Within GGA-PBE, Ba2BiNbO6 (P4/mmm, #123) is found to have a lattice constant a of 4.333 Å, a lattice constant c of 8.660 Å, a density of 6.868 g/cm³ and a mean distance to the nearest neighbour of 2.271 Å.

In2GaAl3N6 (Cm, #8) (uniaxially strained by +1.6% along [010], zero transverse strain) was studied in GGA-PBEsol, where its mean distance to the nearest neighbour equals 1.949 Å, its shortest distance from In to its first shell of neighbours equals 2.093 Å and its longest distance from In to its first shell of neighbours equals 2.180 Å.

Fe4Co2PtNi (C2/m) (-2% biaxial strain in the (001) plane) was studied in EAM (force field), where its volume equals 11.2 Å³ per atom.

WMoCo6 (P-6m2) (at 5 GPa) was studied in r²SCAN (remark: doubtful), where its volume equals 11.1 Å³ per atom.